Computed values

monoclinic In4SSe2Te3 in Cm, Mg on the In site (next to 5 Te), 1 in 12 by rMS-RPBEl → density of states within about 0.4 eV of the Fermi energy 0.232 states/eV per atom
rhombohedral Al7Nb6 in R-3m, Hg on the Al site (6-fold site), 1 in 28 by HSE06 → density of states within about 0.4 eV of the Fermi energy 0.468 states/eV per atom
monoclinic NbSi8Ti6Zr in P2/m by HSEsol → density of states within about 0.4 eV of the Fermi energy 0.434 states/eV per atom
ZrSe3, Sb substituting for Se (3-fold site) in a sheet, 16.7% Sb by LDA (remark: doubtful: the cells may differ in a second way, such as a distortion that only some of them made, so their differences needn't come from the stated change) → density of states within about 0.4 eV of the Fermi energy 0.317 states/eV per atom
rhombohedral PTeY2 in R-3m, As on the P site, 14.3% As by r2SCAN+SOC → density of states within about 0.4 eV of the Fermi energy 0.351 states/eV per atom
triclinic O9Ti5 in P-1, Co on the Ti site (site 5 of 6), 1 in 10 by PBEsol → density of states within about 0.4 eV of the Fermi energy 0.420 states/eV per atom, spin polarization near the Fermi level -21.85 %, net spin magnetization integrated over the cell 1.716 μ_B, largest local magnetic moment (spin contribution) 1.809 μ_B
monoclinic Bi2LiO6Ru in P2_1/c by PBEsol (remark: not the ground state) → density of states within about 0.4 eV of the Fermi energy 0.344 states/eV per atom, spin polarization near the Fermi level -7.83 %, largest local magnetic moment (spin contribution) 1.332 μ_B
orthorhombic AlCa2Sc2Zn7 in Cmm2, close pair by HISS (remark: doubtful: the average over energy may be far from the value at the Fermi level itself, and can even change the other way) → density of states within about 0.4 eV of the Fermi energy 0.359 states/eV per atom
rock-salt MnN in Fm-3m, H on the N site, 1 in 16 by r²SCAN (remark: not the ground state) → density of states within about 0.4 eV of the Fermi energy 0.428 states/eV per atom, spin polarization near the Fermi level 28.44 %, net spin magnetization integrated over the cell 58.22 μ_B, largest local magnetic moment (spin contribution) 3.497 μ_B
tetragonal MgSnTi2 in P4/mmm, neutral Mg vacancy defect, 32-atom cell by PBEsol → density of states within about 0.4 eV of the Fermi energy 1.042 states/eV per atom
tetragonal Nb2Pd in P4/nmm by HSE06 → density of states within about 0.4 eV of the Fermi energy 0.636 states/eV per atom
monoclinic Ca3Cu7Ga2 in C2/m by HSE06 → density of states within about 0.4 eV of the Fermi energy 0.377 states/eV per atom
cubic BaNiSb in P2_13 by vdW-DF3-opt2 → density of states within about 0.4 eV of the Fermi energy 0.635 states/eV per atom
monoclinic C7Hf4NbTa2 in C2/m by SCAN → density of states within about 0.4 eV of the Fermi energy 0.243 states/eV per atom
Ti3Cu in Pm-3n, neutral C interstitial, 32-atom cell by PBEsol → density of states within about 0.4 eV of the Fermi energy 1.103 states/eV per atom
Hf2PdNi3Al2 in P-4m2, neutral Ni-on-Hf antisite, 32-atom cell by LDA → density of states within about 0.4 eV of the Fermi energy 0.637 states/eV per atom
tetragonal Cu2TaTi3 in P4/mmm by PBEsol → density of states within about 0.4 eV of the Fermi energy 1.184 states/eV per atom, C11 184.4 GPa, C12 102.3 GPa, C13 139.9 GPa, C33 192.8 GPa, C44 58.29 GPa
orthorhombic Ga4PdRh3Y2 in C222, Ti on the Y site, 1 in 6 by PBEsol → density of states within about 0.4 eV of the Fermi energy 0.575 states/eV per atom
Hf2Zr2C3O in R-3m by HISS → density of states within about 0.4 eV of the Fermi energy 0.237 states/eV per atom
trigonal Pt2S2Te4Zr in P3m1, Se on the S site (site 2 of 2), 1 in 8 by OFR2 → density of states within about 0.4 eV of the Fermi energy 0.393 states/eV per atom
tetragonal Al2Sc9Zr in P4/mmm, neutral Al-on-Sc antisite (site 3 of 4), 24-atom cell by HSE06 → density of states within about 0.4 eV of the Fermi energy 0.893 states/eV per atom
orthorhombic IrPd3Sc2Si4 in C222, Ni on the Pd site (4-fold site), 1 in 9 by PBEsol → density of states within about 0.4 eV of the Fermi energy 0.445 states/eV per atom
Ti3Co2Ga3 in P31m, neutral Ga-on-Ti antisite, 24-atom cell by HSE06 → density of states within about 0.4 eV of the Fermi energy 0.323 states/eV per atom
Sc3RhPd2Ga3 in P-62m by r²SCAN → density of states within about 0.4 eV of the Fermi energy 0.587 states/eV per atom
hexagonal Cu3P in P6_3cm, neutral Cu vacancy defect (site 3 of 4), 24-atom cell by PBEsol → density of states within about 0.4 eV of the Fermi energy 0.184 states/eV per atom
C15 TaV2 in Fd-3m, Ti substituting for V, 1 in 16 by MS-PBEl → density of states within about 0.4 eV of the Fermi energy 1.333 states/eV per atom
tetragonal MgNiY2 in P4/mmm, Al on the Ni site, 25% Al by TM → density of states within about 0.4 eV of the Fermi energy 0.814 states/eV per atom
orthorhombic AlV3 in Cmmm, neutral vanadium vacancy defect (next to 14 V), 36-atom cell by r²SCAN → density of states within about 0.4 eV of the Fermi energy 1.106 states/eV per atom
tetragonal AlIn2Mg9 in P4/mmm, neutral N interstitial, 48-atom cell by HSE06 → density of states within about 0.4 eV of the Fermi energy 0.355 states/eV per atom
YGaAl2 in P4/mmm by PBEsol → density of states within about 0.4 eV of the Fermi energy 0.343 states/eV per atom
tetragonal Co2MnSn in P4/mmm, Ge on the Sn site, 25% Ge by HSE12s → density of states within about 0.4 eV of the Fermi energy 0.393 states/eV per atom, spin polarization near the Fermi level -44.40 %, net spin magnetization integrated over the cell 27.87 μ_B, largest local magnetic moment (spin contribution) 3.989 μ_B
orthorhombic Ta7W5 in Cmmm, Fe on the W site (next to 7 Ta and 7 W), 1 in 10 by HSE06 → density of states within about 0.4 eV of the Fermi energy 0.618 states/eV per atom